Simulation summary

Task: estimate the PBEsol result for GaTlCl2F4 (space group C2/m) (remark: doubtful).
Answer: static dielectric constant 11.2

Task: estimate the PBEsol result for GaCo2Nb2Sb (space group I-42d).
Answer: volume 16.1 Å³ per atom